Calculated properties

a-InGaZnO4 (low density, 5.24 g/cc), O atom (bonded to 1 In, 1 Ga and 1 Zn; 3.48 Å from the defect) at an O vacancy holding one H (charge +1; as H on metal; the missing O was bonded to 2 Ga and 2 Zn; nearest metals Ga at 1.8 Å, Ga at 1.9 Å, Zn at 2.6 Å, Zn at 3.3 Å and Zn at 3.6 Å)
functional: LAK on r2SCAN geometries
remark: such values missed their lab check; a learned potential made the glass
C_Q(¹⁷O): 4.57 MHz